DFT results

reduced-density amorphous InGaZnO4 (ρ = 5.24 g cm⁻³), O atom (bonded to 2 In, 1 Ga and 1 Zn; 3.42 Å from the defect) at interstitial H (charge -1; as a hydroxyl; nearest metals Zn at 2.4 Å, In at 2.6 Å, In at 3.0 Å, Ga at 3.2 Å and Ga at 3.2 Å) by r2SCAN (remark: not checked against measurements; a learned potential made the glass; metals trap two of the electrons, and in HSE06 such forms are almost never as stable as charge +1; includes a lasting rearrangement of the glass; without the cell's charged background, about 0.2 eV higher per unit of positive charge; with the core hole its sign may differ) -> initial-state ΔBE(O 1s) vs. the O mean in the defect-free film 0.35 eV, O 1s binding energy shift in the initial-state approximation, relative to the same atom without the defect -0.17 eV